- glassy (In2O3)0.25(SnO2)0.425(SiO2)0.325: r2SCAN+rVV10 (remark: a learned potential made the glass) Cahill–Pohl κ_min at 300 K 0.95 W/m·K, Cahill-Pohl minimum thermal conductivity at high temperature 1.1 W/m·K, longitudinal sound speed cL 5.21 km/s, shear wave speed 2.66 km/s
- amorphous Hf67Nb33 oxide: r2SCAN+rVV10 (remark: a learned potential made the glass) Cahill–Pohl κ_min at 300 K 0.89 W/m·K, Cahill-Pohl minimum thermal conductivity at high temperature 0.98 W/m·K, longitudinal sound speed cL 4.73 km/s, shear wave speed 2.48 km/s
- glassy (Al2O3)0.246(BaO)0.435(La2O3)0.203(SiO2)0.116: r2SCAN+rVV10 (remark: a learned potential made the glass) Cahill–Pohl κ_min at 300 K 0.72 W/m·K, Cahill-Pohl minimum thermal conductivity at high temperature 0.77 W/m·K, longitudinal sound speed cL 4.49 km/s, shear wave speed 2.23 km/s
- glassy (Al2O3)0.399(SiO2)0.503(MgO)0.098: r2SCAN+rVV10 (remark: a learned potential made the glass) Cahill–Pohl κ_min at 300 K 1.3 W/m·K, Cahill-Pohl minimum thermal conductivity at high temperature 1.6 W/m·K, longitudinal sound speed cL 6.89 km/s, shear wave speed 3.96 km/s